{"compound": "FeCo2", "space_group": "P-3m1, trigonal", "system": "copper-for-iron substitution (Cu_Fe), 1 out of 12", "method": "HSE06", "maximum local spin moment [Bohr magnetons]": 3.342}
{"compound": "AsSeCl", "system": "neutral chlorine vacancy (V_Cl) in a sheet, 36-atom supercell", "method": "PBEsol+D3(BJ)", "maximum local spin moment [Bohr magnetons]": 0.055}
{"compound": "MgVO3(110) surface", "space_group": "Cmcm, orthorhombic", "system": "film thickness 4.7 Å", "method": "N12-SX", "maximum local spin moment [Bohr magnetons]": 0.815}
{"compound": "BaVAs2O8(100) surface", "space_group": "C2/m, monoclinic", "system": "film thickness 8.2 Å", "method": "HSE12s", "maximum local spin moment [Bohr magnetons]": 0.261}
{"compound": "LaFeF6(001) surface", "space_group": "Fm-3m, cubic", "system": "film thickness 4.3 Å", "method": "PBEsol", "maximum local spin moment [Bohr magnetons]": 3.890}
{"compound": "MgCu2O3", "space_group": "Pmmn", "system": "Ir substituting for Mg, 1 in 8", "method": "N12", "maximum local spin moment [Bohr magnetons]": 0.001}
{"compound": "AgMnInTe3", "space_group": "P1, triclinic", "method": "r2SCAN+rVV10", "maximum local spin moment [Bohr magnetons]": 4.460}
{"compound": "CaMnF6", "space_group": "R-3, rhombohedral", "method": "r2SCAN", "maximum local spin moment [Bohr magnetons]": 2.568}
{"compound": "NiSO4", "space_group": "Cmcm, orthorhombic", "method": "r2SCAN", "remark": "not the ground state", "maximum local spin moment [Bohr magnetons]": 1.731, "experiment": "ordered moment = 2.1 μB (CrVO4 type, for Ni, neutron diffraction)"}
{"compound": "ZnReF6", "space_group": "R-3", "method": "r2SCAN", "maximum local spin moment [Bohr magnetons]": 1.787}
{"compound": "CrCoB(110) surface", "space_group": "Fmmm, orthorhombic", "system": "film thickness 7.1 Å", "method": "r2SCAN", "remark": "doubtful: differences from other cells or methods may come from unequal k-meshes, smearings or other settings", "maximum local spin moment [Bohr magnetons]": 3.012}
{"compound": "NpO2", "space_group": "Fm-3m", "method": "r2SCAN", "maximum local spin moment [Bohr magnetons]": 2.694}
{"compound": "MgCoO3(0001) surface", "space_group": "R-3, rhombohedral", "system": "film thickness 13.5 Å", "method": "r2SCAN+rVV10", "maximum local spin moment [Bohr magnetons]": 0.748}
{"compound": "LaNi2O4", "space_group": "I4_1/a, tetragonal", "method": "r2SCAN+rVV10", "maximum local spin moment [Bohr magnetons]": 0.493}
{"compound": "TlMnSbI6(11-20) surface", "space_group": "P312, trigonal", "system": "film thickness 7.5 Å", "method": "HSE06", "maximum local spin moment [Bohr magnetons]": 4.613}
{"compound": "Sr2NiO3Cl", "system": "(100)-oriented film, roughly 8 Å in thickness, outermost Ni sites occupied by Mn", "method": "HSE12", "maximum local spin moment [Bohr magnetons]": 3.058}